1. Pm-3m ScPt3(100)/I4/mmm La2O2Te(102) interface: r2SCAN+rVV10 shortest interatomic distance across the interface 2.28 Å, interfacial dipole shift 2.34 eV
2. Fm-3m VN(100) on R-3m Sb2Te3(0001): r2SCAN+rVV10 shortest interatomic distance across the interface 3.03 Å, interfacial dipole shift -0.60 eV